Q: What does r²SCAN+rVV10 give for a (1 1 -1) slab of Sc<sub>5</sub>Ge<sub>2</sub> [C2/c]?
A: The work function is 3.41 eV.

Q: What does r²SCAN give for a (2 1 1) slab of RhOsSc<sub>2</sub> [Fm-3m]?
A: The work function is 3.62 eV.

Task: estimate the r²SCAN+rVV10 result for the (0001) surface of hcp Hf [P63/mmc].
Answer: work function 4.56 eV
As measured, Hf (P63/mmc) has a work function of 3.53 eV (thermionic).

Q: What does r²SCAN+rVV10 give for a (2 1 1) slab of IrOsHf<sub>2</sub> [Fm-3m]?
A: The work function is 3.97 eV.

Task: estimate the r²SCAN result for a (0 1 1) slab of Ti<sub>3</sub>CSb [Cmcm].
Answer: work function 3.70 eV

Task: estimate the GGA-PBEsol result for a (2 0 -1) slab of NiHf<sub>4</sub>Ge<sub>4</sub> [C2/m] (spin-unpolarized).
Answer: work function 4.34 eV

Q: What does r²SCAN give for a (2 1 -1) slab of Zr<sub>4</sub>HfN [C2/c]?
A: The work function is 3.31 eV.

Q: What does r²SCAN give for a (1 0 0) slab of InNi<sub>2</sub>O<sub>4</sub> [Fd-3m]?
A: The work function is 5.32 eV.

Task: estimate the r²SCAN result for a (1 0 1) slab of Pt<sub>2</sub>LaSi<sub>2</sub> [P4/nmm].
Answer: work function 2.97 eV

Q: What does r²SCAN give for a (2 1 0) slab of Nb<sub>3</sub>B<sub>2</sub> [P4/mbm]?
A: The work function is 4.39 eV.
Experiment gives Nb3B2 (P4/mbm) a work function of 3.35 eV (extrapolated to 0 K from linear high-temperature dependence).

Q: What does r²SCAN give for the (101) surface of MnRhGe [Pnma]?
A: The work function is 4.34 eV.

Q: What does r²SCAN give for a (0 1 0) slab of Cd<sub>7</sub>Hg<sub>8</sub>SbO<sub>16</sub> [C2/m]?
A: The work function is 3.74 eV.